- sinoite (disilicon dinitride oxide), (110) surface plane, 14.1-Å-thick slab: DFT (PBEsol) electron affinity 3.01 eV
- ordered InSe0.5S0.5 [P63mc], ultrathin sheet, 3-layer-thick film: optB88-vdW (remark: doubtful) electron affinity 5.41 eV
- H5As3O10 (triarsenic acid) [P-1], ultrathin sheet, 1L: HSE06@PBE electron affinity 3.89 eV
- ordered Ga0.5Al0.5N(100) [P-4m2], 11.0-Å-thick slab: PBE0@PBE electron affinity 2.93 eV
- ordered Mg0.5Cd0.5Cl2 [C2/m], ultrathin sheet, 1L: r2SCAN meta-GGA electron affinity 3.38 eV
- 3R-WS2 [R3m], sheet, 4 layers: PBE+D3(BJ) (remark: doubtful) electron affinity 3.86 eV
- AlN (aluminium nitride), thin (0001)-oriented layer, roughly 15 angstroms thick: HSE06@PBE electron affinity 1.67 eV
- Cl2ITl3(11-20) [P-6m2], 9.2-Å-thick slab: DFT (PBEsol) electron affinity 2.84 eV